First-principles data

DFT-r2SCAN predicts that an O atom (bonded to 2 Ga and 1 Zn; 2.78 Å from the defect) at an O vacancy holding one H (charge +1; as H on metal; the missing O was bonded to 1 In, 2 Ga and 1 Zn; nearest metals Ga at 1.9 Å, Ga at 2.2 Å, In at 2.3 Å, Zn at 2.5 Å and Ga at 3.0 Å) in amorphous InGaZnO4 of low density (4.75 g/cm³) (remark: such values missed their lab check; a learned potential made the glass) has a ¹⁷O C_Q of 5.74 MHz and a quadrupolar asymmetry of 0.44.